Simulation summary

formula  space group  functional  strong optical absorption onset E_onset at 10 μm⁻¹ [eV]  reflectivity R(λ = 589 nm) [%]  real refractive index (589 nm)  k at 589 nm  real refractive index (193 nm)  k at 193 nm
Cs2NaLiGe2F12  C2  r2SCAN meta-GGA  8.070  2.732  1.396  0.000  1.499  0.000